Calculated properties

r2SCAN+rVV10 predicts that the reaction NMe2* → MeN=CH2* + H* (ligand's decomposition on a metal; following HNMe2 → NMe2* + H) on Pt(111) surface, no adsorbates or surface termination groups (periodic surface cell, 1.07 nm²) (remark: its electronic state is in doubt) has a qB(reacting Pt, TS) of 0.20 e, a qB(reacting C, TS) of 0.53 e, a qB(reacting N, TS) of -1.07 e and a qB(reacting H, TS) of 0.01 e.